Simulation summary

[GGA-PBEsol] V-Pb compound VPb3 (space group Pm-3n): electronic density of states near the Fermi level (within about 0.2 eV) = 0.828 states/eV per atom, spin polarization around the Fermi energy = 26.80 %